Task: estimate the r²SCAN result for Sr2Ni9Sn intermetallic (Cmmm) (remark: the magnetic order is undecided).
Answer: maximum on-site magnetic moment 0.65 μ_B, volume magnetization μ0M 0.19 T, magnitude of the spin polarisation of the Fermi-level density of states 55 % and energy gain of the FM state over the most stable alternative spin configuration 1 meV per magnetic atom